The band of the O-H stretch of OH bonded to Si (one mode per cell) at the reacting site before the step O-SiMe3* + MgCp2 → O-Mg(C5H5)* + Si(C5H5)Me3 (earlier: SiMe3(NMe2) binds at O-H and loses NMe2 as HNMe2) on α-cristobalite SiO2(101) with 4.9 single silanols per nm² (1.6 nm² cell) was studied in r2SCAN+rVV10 (remark: not checked against measurements), where its infrared intensity (per cell, field normal to the surface) equals 31 km/mol.

Within r2SCAN+rVV10, the band of the Si-H stretch of SiH2 bonded to Cl and Si (2 modes per cell) at the reacting site after the step SiH3Cl(g) → SiH2Cl* + H* (at the two atoms of one dimer (bare Si and bare Si)) on bare Si(001)-2×1 (2.4 nm² cell) (remark: not checked against measurements; the product may have lower forms) is found to have an infrared intensity (per cell, field normal to the surface) of 23 km/mol.